Computed values

Task: estimate the PBE result for tetragonal Ga2Te5 in I4/m (remark: doubtful: it includes the strain energy of another functional's geometry).
Answer: formation enthalpy -0.22 eV per atom

Task: estimate the PBE+D3(BJ) result for SnSb2Se2Te2 in R3m.
Answer: formation enthalpy -0.25 eV per atom